First-principles data

Cs2K2Ge2Ta2Si2O15 (#5) by r2SCAN => magnetic moment 0.00 Bohr magnetons per atom
Sr4GeP4 (#218) by r2SCAN => G 32 GPa, elastic modulus (E) 80 GPa
rock-salt PbS by rev-vdW-DF2 => particle elongation (Gibbs–Wulff construction) 1, flatness of the minimum-surface-energy crystal shape 1, weighted surface energy of the Wulff shape 0.41 J/m^2, 5 nm particle formation energy -0.513 eV per atom, equilibrium crystal shape (ECS) sphericity Ψ 0.92
Y10Pt5Sn (P4/nbm) by r2SCAN => formation enthalpy -1.02 eV per atom
Sc6Nb3C8 (#162), (2-1-11) slab by r2SCAN => surface energy γ 1.48 J/m^2
K2ZnZrSeS3 (#8) by r2SCAN => G 22 GPa, elastic modulus (E) 57 GPa
AgIn3Se5 (#8) by r²SCAN+rVV10 => formation enthalpy -0.57 eV per atom
Rb4NaVWO4F8 (#8), (11-1) slab by r²SCAN+rVV10 => surface energy γ 0.44 J/m^2
ScSbO4 (#113) by r²SCAN+rVV10 => formation enthalpy -2.61 eV per atom
Ba3Hf2O7 (#139) by HSE06 => mean atomic volume 15.8 Å3/atom
Sb8Te9 (#166) by r²SCAN+rVV10 => magnetic moment 0.00 Bohr magnetons per atom
Cs14Ag7Bi6AuCl42 (#2) by HSEsol => mean atomic volume 30.4 Å3/atom
ordered CaMg2As0.5P1.5 (#164) by r²SCAN+rVV10 => mean atomic volume 21.8 Å3/atom
LiAlGeSiN4 (#82) by QSGW with the vertex => vertex-corrected QSGW band gap 5.64 eV, minimum direct band gap from QSGW with vertex corrections 5.91 eV
KVO3 (#57) by r2SCAN => self-trapped hole (STH) binding energy 0.68 eV, separation between the STH level and the top of the valence band 1.67 eV
ThTe2 (#62) by HSE06 => calculated VBM–CBM gap 0.52 eV
Cd2BeTe3 (#36) by r²SCAN+rVV10 => signed distance to the hull of all other phases (positive above) 13 meV atom⁻¹
Ni4GaGe (Pmn21) by r2SCAN => magnetic moment 0.00 Bohr magnetons per atom
Li3Ta8Ir8Al3Sn5 (Pmm2), (100) surface by r2SCAN (remark: may be polar) => surface energy γ 2.35 J/m^2
Ru2AlAs (P21) by HSE06 => calculated minimum vertical gap between the valence and conduction bands 0.73 eV, calculated band gap including spin-orbit coupling 0.42 eV
Lu3SnNb3WO16 (#3) by r2SCAN => G 51 GPa, elastic modulus (E) 133 GPa
CuP3 (#122) by r2SCAN => calculated minimum vertical gap between the valence and conduction bands 0.64 eV
AgPdO2 (#47) by RPBE (remark: on (101)) => E_pzc from RPBE 0.67 V, EDL capacitance calculated with the RPBE functional 13.0 μF/cm²
BaTa4O11 (#182) by r2SCAN => formation enthalpy -3.19 eV per atom